| Crystal | Symmetry | Case | experimental value | Method | Calculated band-gap energy [eV] |
|---|---|---|---|---|---|
| CdIn₂S₂Se₂ | C2 | - | CdIn2S2Se2 (phase not stated): band gap = 1.95 eV (298 K) | r²SCAN+D3(BJ) | 1.67 |
| HfZrTi₂S₈ | P3m1 | - | - | revTPSS | 0.33 |
| InGa2AlP4 | I-4 | - | - | DFT-HSE06 | 2.33 |
| Sr6ZrO8 | Fm-3m | - | - | DFT-HSE06 | 5.27 |
| Al₄N₃P | Cm | - | - | DFT-HSE06 | 1.19 |
| Al₄P₃Sb | R3m | - | - | DFT-HSE06 | 0.68 |
| beta-trigermanium tetranitride | P6₃/m | - | - | DFT (LDA) | 2.18 |
| TiIrZn₂ | F-43m | - | - | HSE12 | 0.00 |
| InAl₂P₃ | P3m1 | - | - | mBJ+SOC | 1.97 |
| Mo2N | Pmmn | - | Mo2N (phase not stated): band gap = 0 eV (a metal, no gap) | mBEEF | 0.00 |
| wurtzite indium monoantimonide | P6₃mc | -0.75% uniaxial strain along [0001] | unstrained InSb (ZnS type, F-43m): band gap = 0.17 eV (298 K) | PBE0 | 1.02 |
| TiGeO₄ | Cmmm | - | - | DSH | 3.74 |
| YMgLaAg | F-43m | - | - | DFT-HSE06 | 0.00 |
| Al₄PAs₂Sb | R3m | +1% uniaxial strain along [0001] | - | PBE0 | 1.72 |
| AlN | Fm-3m | - | AlN (phase not stated): band gap = 6.2 eV (298 K, second group's measurement, ±0.1 eV, optical absorption) | DFT-r2SCAN | 5.56 |
| Cs₂P₂SO₅ | Imm2 | - | - | DFT-HSE06 | 5.52 |